Calculations on Ti at the Σ3(112)[1-10] symmetric tilt GB in fcc Rh (substitutional at Rh site, 2.83 solute atoms/nm²) with r²SCAN yield a shortest titanium-rhodium distance of 2.60 Å, a Bader charge on the titanium solute of 1.56 e and an extra boundary-normal displacement of the grains compared with the clean boundary (positive = expansion) of 0.02 Å.